Simulation summary

At the rev-vdW-DF2 level, TaMoPt4 (space group Pmmm) shows a ρ of 18.85 g cm⁻³, an energy above the lowest-energy combination of other phases of 25 meV per atom and a density of states at the Fermi level of 0.60 per eV per atom.
At the r²SCAN level, Lu2IrH2 (space group I4/mmm) shows an enthalpy of formation of -0.86 eV atom⁻¹.
At the r²SCAN level, Ba2ScSbO6 (space group Fm-3m) shows a maximum eigenvalue of the hole effective-mass tensor of 2.01 m_e, an energy separation between the highest and second-highest valence bands at the VBM k-point of 0.00 eV, a minimum CB to CB+1 separation ΔE_min around the CBM of 1.01 eV, a closest approach in energy of the top valence band to the next lower band around the VBM of 0.00 eV, a splitting between the spin-up and spin-down conduction band minima of 0.00 eV and a depth of the highest opposite-spin valence state below the valence band maximum of 0.00 eV.
At the PBEsol level, BaAl2H2 (space group P-3m1) shows an electron-phonon resistivity at 300 K of 26.5 uOhm cm.
At the HSE06 level, Cs2PdICl5 (space group I4mm) shows a calculated direct gap E_g^dir of 1.50 eV.
At the PBEsol level, NaY3Bi2Te2 (space group R-3m) shows a smallest principal value of the phonon-limited resistivity tensor at 300 K of 50.09 uOhm cm, an electrical resistivity anisotropy ratio (max/min) of 4.58, a Ziman resistivity ρ_e-ph at T = 77 K of 12.63 uOhm cm, a temperature coefficient of the phonon-limited resistivity at 300 K of 0.35 % per K, a Drude transport lifetime τ_tr at T = 300 K of 31.0 fs and a plasma frequency (PBEsol) of 1.53 eV.
According to r²SCAN+rVV10, Cd3SnSe5 (space group C222) has a ρ of 5.46 g cm⁻³, an energy above the lowest-energy combination of other phases of 21 meV per atom and a cohesive energy of 2.94 eV atom⁻¹.
At the r²SCAN level, LuZr2Be3B3 (space group P-6m2) shows a density of states at the Fermi level of 0.427 per eV per atom.